Calculated properties

## amorphous InGaZnO₄, Ga atom (bonded to 4 O; 2.76 Å from the defect) at an O vacancy holding one H (charge -1; as H on metal; the missing O was bonded to 1 In, 2 Ga and 1 Zn; nearest metals Zn at 1.8 Å, Ga at 2.2 Å, Ga at 2.4 Å, In at 2.5 Å and Ga at 2.9 Å)
HSE06 on r²SCAN geometries results
remark: such values missed their lab check; a learned potential made the glass; it may ionize in a larger cell; metals trap two of the electrons, and in HSE06 such forms are almost never as stable as charge +1; includes a lasting rearrangement of the glass
C_Q(⁷¹Ga): 14.8 MHz